Computed values

According to r2SCAN on HSE06 geometries, the (B_Ga–F_N) defect complex in GaN (charge +1, spin 1/2, about C1 symmetry, nucleus: F with 2 Ga at 1.95 to 1.97 Å, part of the defect, 2.59 Å from the atom with the most spin) (remark: this charge is never the stable one; in a test radical the isotropic part was over 25% off the all-electron value) has an isotropic ¹⁹F hyperfine coupling a of 1222 MHz and an axial ¹⁹F hyperfine coupling b (A∥ = a + 2b) of 95.8 MHz. According to DD-PBE0 on HSE06 geometries, S on O's site next to interstitial F in α-quartz SiO2 (P3221) (charge 0, spin 1/2, about C1 symmetry, nucleus: F with 1 Si at 1.60 Å, part of the defect, 4.23 Å from the atom with the most spin) has an isotropic ¹⁹F hyperfine coupling a of 0.38 MHz, an axial ¹⁹F hyperfine coupling b (A∥ = a + 2b) of 1.26 MHz and a net spin on the atom (in its Voronoi cell) of 0.001 electrons. According to r2SCAN on HSE06 geometries, the (F_O–Y_Ge) defect complex in α-quartz GeO2 (charge +1, spin 1/2, about C1 symmetry, nucleus: F with 1 Ge at 1.82 Å and 1 Y at 2.19 Å, part of the defect, 2.94 Å from the atom with the most spin) (remark: in a test radical the isotropic part was over 25% off the all-electron value) has an isotropic ¹⁹F hyperfine coupling a of -5.93 MHz and an axial ¹⁹F hyperfine coupling b (A∥ = a + 2b) of 1.93 MHz. According to r2SCAN on HSE06 geometries, the (Al_Si–F_O) defect complex in HfSiO4 (I4_1/amd) (charge -1, spin 1/2, about Cs symmetry, nucleus: F with 1 Al at 1.74 Å and 2 Hf at 2.23 to 2.35 Å, part of the defect, 2.23 Å from the atom with the most spin) (remark: this charge is never the stable one; in a test radical the isotropic part was over 25% off the all-electron value) has an isotropic ¹⁹F hyperfine coupling a of 15.4 MHz and an axial ¹⁹F hyperfine coupling b (A∥ = a + 2b) of 17.7 MHz. At the HSE06 level, the (F_O–N_O) defect complex in θ-Al2O3 (charge +1, spin 1/2, on the O site with 3 Al at a mean 1.83 Å and the O site with 3 Al at a mean 1.79 Å, about C1 symmetry, nucleus: F with 2 Al at 1.80 to 2.09 Å, part of the defect, 2.79 Å from the atom with the most spin) (remark: in a test radical the isotropic part was over 25% off the all-electron value) shows an isotropic ¹⁹F hyperfine coupling a of 6.45 MHz and an axial ¹⁹F hyperfine coupling b (A∥ = a + 2b) of 7.69 MHz. According to DD-PBE0 on HSE06 geometries, the (F_O–F_i) defect complex in monoclinic ZrO2 (charge -1, spin 1/2, on the O site with 3 Zr at a mean 2.09 Å, about C1 symmetry, nucleus: F with 3 Zr at 2.19 to 2.34 Å, 1 F at 2.27 Å and 1 O at 2.39 Å, part of the defect, 2.31 Å from the atom with the most spin) has an isotropic ¹⁹F hyperfine coupling a of 12.3 MHz, an axial ¹⁹F hyperfine coupling b (A∥ = a + 2b) of 10.9 MHz and a net spin on the atom (in its Voronoi cell) of 0.015 electrons. At the PBEsol on HSE06 geometries level, the (F_O–La_Hf) defect complex in monoclinic HfO2 (P2_1/c) (charge -1, spin 1/2, on the O site with 3 Hf at a mean 2.08 Å, about C1 symmetry, nucleus: F with 2 Hf at 2.12 to 2.20 Å, 1 La at 2.34 Å and 1 O at 2.42 Å, part of the defect, 2.12 Å from the atom with the most spin) (remark: this charge is never the stable one; in a test radical the isotropic part was over 25% off the all-electron value) shows an isotropic ¹⁹F hyperfine coupling a of 10.6 MHz and an axial ¹⁹F hyperfine coupling b (A∥ = a + 2b) of 5.71 MHz. At the PBEsol on HSE06 geometries level, the (F_O–Hf_Y) defect complex in cubic Y2O3 (Ia-3) (charge -2, spin 1, on the Y site with 6 O at a mean 2.28 Å, about C1 symmetry, nucleus: F with 4 Y at 2.28 to 2.43 Å and 3 O at 2.56 to 2.61 Å, part of the defect, 4.16 Å from the atom with the most spin) (remark: in a test radical the isotropic part was over 25% off the all-electron value) shows an isotropic ¹⁹F hyperfine coupling a of 15.2 MHz and an axial ¹⁹F hyperfine coupling b (A∥ = a + 2b) of 3.49 MHz. According to DD-PBE0 on HSE06 geometries, F on the C site adjacent to vanadium on the Si site in 4H-SiC (P6_3mc) (4H polytype, charge +1, spin 3/2, on the hexagonal site of C and the quasi-cubic site of Si, about C1 symmetry, nucleus: F with 2 Si at 1.91 Å and 1 V at 2.05 Å, part of the defect, 2.05 Å from the atom with the most spin) (remark: this charge is never the stable one; a state with opposed spins is lower; the ground state is unsure) has an isotropic ¹⁹F hyperfine coupling a of 317 MHz, an axial ¹⁹F hyperfine coupling b (A∥ = a + 2b) of 25.8 MHz and a net spin on the atom (in its Voronoi cell) of 0.145 electrons.